Simulation summary

## F6GaSc (R-3)
SCAN results
remark: doubtful: it includes the strain energy of another functional's geometry
mixing enthalpy with respect to R-3c GaF3 and R-3c ScF3: -5.264 meV atom⁻¹